Computed values

At the r2SCAN+rVV10 level, WTaSe4 in #12 (remark: doubtful) shows a density of states N(E) averaged over approximately EF ± 0.4 eV of 0.419 states/eV per atom.

According to GGA-PBEsol, O substituting for N (next to 6 Zr) in Zr2NbN3 in P-3m1 (1 in 12) has a density of states N(E) averaged over approximately EF ± 0.4 eV of 0.365 states/eV per atom.

At the GGA-PBEsol level, a neutral W vacancy (site 2 of 2) in W3Mo2N5 in P-6m2 (40-atom cell) shows a density of states N(E) averaged over approximately EF ± 0.4 eV of 0.460 states/eV per atom.

At the DFT-LDA level, Al2Co3GeO8 in #44 (remark: doubtful) shows a density of states N(E) averaged over approximately EF ± 0.4 eV of 0.526 states/eV per atom and a spin polarization ratio near the Fermi energy of 6.91 %.